reaction MoCp(CO)2(NO)* + O* → MoCp(CO)(NO)* + CO2* on Mo(110) precovered with 11.4 O per nm², 1.75 nm² cell
functional: optB88-vdW//rev-vdW-DF2
remark: the same calculation in rev-vdW-DF2 missed its lab check on clean surfaces' barriers; the layer has a lower arrangement that the search missed; the layer rearranges into a higher form than its reference, and a lower one may exist; the clean surface's cell may differ in width; the clean surface's value is doubtful
ETS(covered) − ETS(clean), both relative to the gas phase: 3.59 eV

dissociation of adsorbed AlI3 into AlI2* and I* on Al-terminated Al3Ta(110) bearing 8.6 CH3O per nm², 1.4 nm² cell
functional: RPBE//rev-vdW-DF2
remark: the layer has a lower arrangement that the search missed; the surface itself rearranges; only an estimate, as no saddle converged
transition-state energy relative to the gas-phase reactant: 1.83 eV

hexagonal La2O3, O-site F next to an O-site vacancy, charge -3, spin 1, on the O site with 6 La at a mean 2.73 Å and the O site with 4 La at a mean 2.39 Å, about C1 symmetry, nucleus: La with 5 O at 2.36 to 3.12 Å and 1 F at 2.94 Å, 3.84 Å from the atom with the most spin
functional: hybrid DFT (HSE06)
remark: hardly checked against measurements for such a metal; the ground state is unsure; the orbital term is left out, and may be large; the isotropic part lacks core polarization
eigenvalue of the ¹³⁹La hyperfine interaction tensor with the smallest absolute value: 42.4 MHz
intermediate-magnitude principal value of the ¹³⁹La hyperfine tensor: 54.4 MHz
eigenvalue of the ¹³⁹La hyperfine interaction tensor with the largest absolute value: 69.0 MHz

wurtzite AlN [P63mc], Li on Al's site next to Si on Al's site, charge 0, spin 1/2, about C1 symmetry, nucleus: Al with 4 N at 1.86 to 1.92 Å, 1.88 Å from the atom with the most spin
functional: PBEsol on HSE06 geometries
remark: the isotropic part lacks core polarization
isotropic component of the aluminum-27 hyperfine interaction: -20.2 MHz
²⁷Al anisotropic hyperfine constant b (A∥ = a + 2b): 0.93 MHz

a-InGaZnO (In:Ga:Zn = 2:1:2), Zn atom (bonded to 4 O; 3.40 Å from the defect) at an O vacancy (charge 0; the missing O was bonded to 2 In and 1 Ga; nearest metals In at 1.5 Å, In at 2.0 Å, Ga at 2.1 Å, Ga at 3.2 Å and Zn at 3.4 Å)
functional: HSE06 on r²SCAN geometries
remark: such values missed their lab check; a learned potential made the glass
⁶⁷Zn quadrupolar coupling constant C_Q: 9.5 MHz

clean Al(111), band of the symmetric Si-C stretch of CH3 bonded to Si (one mode per cell) at the reacting site before the step SiMe3* → SiMe2* + Me* (earlier: SiMe3(NMe2) dissociates at its bond to NMe2), 1.1 nm² cell
functional: rev-vdW-DF2
remark: such values missed their lab check in r2SCAN+rVV10
harmonic vibrational wavenumber ν̃: 596 1/cm

hydroxylated α-Al2O3(0001), with 15.3 bridging OH per nm², reaction O-AlMe(OiPr)* + N2O → O-Al(OMe)(OiPr)* + N2 (oxidant's insertion; following O-H* + AlMe2(OiPr) → O-AlMe(OiPr)* + CH4; the grafted Al is bonded to one O and one OH of the surface), 1.37 nm² cell
functional: r²SCAN+rVV10
remark: charges from the smooth valence density
Bader atomic charge on the reacting Al centre at the saddle point: 2.48 e
Bader atomic charge on the reacting C centre at the saddle point: -0.41 e
Bader atomic charge on the reacting N centre at the saddle point: 0.04 e
Bader atomic charge on the reacting O centre at the saddle point: -0.63 e

elementary step Co(CH2CHCH2)(CO)3* + * → Co(CH2CHCH)(CO)3* + H* on Co(0001)
functional: harmonic transition-state theory on r²SCAN+rVV10//rev-vdW-DF2
remark: the same calculation in rev-vdW-DF2 missed its lab check on barriers; its magnetic state may differ from rev-vdW-DF2's; it probably has a faster way to split
log10 of the reverse rate constant in s⁻¹ at 300 °C, per site at unit coverages: 1.5
log10 of the reactive sticking coefficient at 300 °C: 0.0

amorphous In3GaZn2O8 capped with amorphous HfO2, O atom (bonded to 1 O at 1.45 Å and 2 Hf at 2.05 to 2.23 Å; bonded to the added O; 0.9 Å into the amorphous HfO2 from the interface) at interstitial O (charge 0; 1.0 Å into the amorphous HfO2 from the interface) in a stack
functional: r²SCAN ΔSCF on HSE06 geometries
remark: atoms' shifts narrowly missed their lab check; one small model of the interface
EB(O 1s, with defect) − EB(O 1s, same atom without defect): 2.42 eV

an O vacancy near the interface of SiO2 on Si0.75Ge0.25(001) strained to Si, 2.0 Å into the amorphous SiO2 from interface 1, total charge 0, reaction: Si-Si + HF → Si-F + H-Si
functional: RPBE
remark: one path at one site in one model; may include a change elsewhere in the stack; not checked against measurements
initial-state energy on the reaction path, measured from the bare neutral site and isolated HF: 0.38 eV
apparent activation energy relative to the separated neutral site and gas-phase HF: 1.49 eV
formation energy of the final state from the neutral site and gas-phase HF: -0.62 eV

NbN [Fm-3m], under a constant hydrostatic pressure of 8 GPa, in tension along [111], other stresses relaxed, stress and strain counted from the hydrostatic state
functional: DFT (r2SCAN)
remark: in r2SCAN the structure is unstable, or nearly so, even before it's strained
lateral strain normal to both the tensile axis and [1-10] at 1% elongation: -0.4 %
lateral strain normal to both the tensile axis and [1-10] at 2.5% elongation: -1.0 %
lateral strain normal to both the tensile axis and [1-10] at 5% elongation: -1.9 %
lateral strain normal to both the tensile axis and [1-10] at 7.5% elongation: -2.8 %
lateral strain normal to both the tensile axis and [1-10] at 10% elongation: -3.7 %
lateral strain normal to both the tensile axis and [1-10] at 10.6% elongation: -4.0 %

non-crystalline InGaZnO4 formed by cooling at 3 kelvin per picosecond, O atom (bonded to 1 In, 1 Ga and 2 Zn; 1.86 Å from the defect) at interstitial H (charge +1; as a hydroxyl; nearest metals In at 2.6 Å, In at 2.6 Å, In at 2.6 Å, Zn at 2.7 Å and Zn at 3.0 Å)
functional: DFT (r2SCAN)
remark: such values missed their lab check; a learned potential made the glass
¹⁷O C_Q: 2.26 MHz
quadrupolar asymmetry parameter ηQ: 0.89

uncoated RuAl(110) substrate, ordered monolayer of the carboxylic acid C12H24O2 (R-COOH → RCOO* + ½ H2, R = undecyl), 3.99 molecules per nm², 1 per cell
functional: rev-vdW-DF2
remark: this kind of calculation missed its lab check; r2SCAN+rVV10's magnetism here may be an artefact
film thickness from the topmost atom of the uncoated substrate to the topmost atom of the monolayer, ignoring hydrogen: 13.4 angstrom

surface-bound CH4 on aluminum-terminated NiAl(100)
functional: r²SCAN+rVV10//rev-vdW-DF2
remark: the same calculation in rev-vdW-DF2 missed its lab check
adsorbate binding energy (negative = attractive): -0.11 eV

Si, Se at a substitutional site next to H in an interstitial position, charge 0, spin 1/2, about C3v symmetry, nucleus: Si with 4 Si at 2.36 Å, 5.86 Å from the atom with the most spin, mean of 6 alike
functional: PBEsol on HSE06 geometries
remark: the cell is far too small for this state; the isotropic part lacks core polarization
Fermi-contact hyperfine coupling a for silicon-29: -14.4 MHz
b(²⁹Si) (A∥ = a + 2b): -0.45 MHz

Re [P63/mmc], O migration by the interstitial mechanism, at the highest saddle for diffusion in three dimensions, O next to 4 Re
functional: DFT (r2SCAN)
remark: rough, from a coarse k-mesh
V_rel: 10.1 Å^3